Simulation summary

| Compound | Space group | Functional | Result |
|---|---|---|---|
| magnesium gallium telluride (MgGa2Te4) | I-4, No. 82 | r²SCAN+rVV10 | electron DOS effective mass 0.48 m_e; conduction-band effective DOS at 300 K 8.4e+18 per cm³; E_CB2 − E_CB1 0.01 eV; mh* 0.82 m_e; hole density-of-states effective mass 2.7 m_e; effective DOS Nv (T = 300 K) 1.1e+20 per cm³ |
| CH6N8O5 | P21/m, No. 11 | r²SCAN+rVV10 | hydrostatic pressure coefficient of the energy gap -179 meV/GPa; calculated change in band gap per unit volumetric strain 3.36 eV; calculated aV (lowest direct gap) 3.37 eV; bulk modulus of elasticity 18.8 GPa |
| intermetallic Pt8Sn | I4/mmm, No. 139 | r2SCAN meta-GGA | dNN(Pt–Pt) 2.81 Å; Pt–Sn nearest-neighbor distance 2.81 Å |
| intermetallic Mg4GaAl | Amm2, No. 38 | r2SCAN meta-GGA | calculated electronic band gap 0.00 eV |
| intermetallic Y2Sc3Pt4 | P21/c, No. 14 | r2SCAN meta-GGA | cell volume per atom 20.6 A^3/atom |
| C4H6O6 | P-1, No. 2 | r²SCAN+rVV10 | average Bader charge of C 1.13 e; average Bader charge of H 0.46 e; average Bader charge of O -1.22 e |
| intermetallic Sr3Pd4Sn4 | Immm, No. 71 | r2SCAN meta-GGA | product of resistivity and electron mean free path along the least favourable axis 56.9 ×10⁻¹⁶ Ω m² |
| rubidium tin fluoride (Rb2SnF6) | P-3m1, No. 164 | r2SCAN meta-GGA | average volume of rubidium atoms by Bader partitioning 24.5 Å³; average volume of tin atoms by Bader partitioning 9.2 Å³; average volume of fluorine atoms by Bader partitioning 15.5 Å³ |
| C7H6N2 | P21, No. 4 | r²SCAN+rVV10 | elastic modulus c44 12.5 GPa; elastic modulus c55 5.0 GPa; elastic modulus c66 9.1 GPa; elastic modulus c15 0.4 GPa; elastic modulus c25 -2.3 GPa; elastic modulus c35 1.8 GPa |
| nickel sulfide (Ni2S) | C2/c, No. 15 | r2SCAN meta-GGA | cell volume per atom 12.9 A^3/atom |
| MnPt6In | Fm-3m | r2SCAN meta-GGA | ε2 at 3 eV excluding the intraband (Drude) term 14; ε2 at 5 eV excluding the intraband (Drude) term 5.1 |
| Cs1 I2 K2 O1 Rb1 | I4mm, No. 107 | r²SCAN+rVV10 | incompressibility 16 GPa |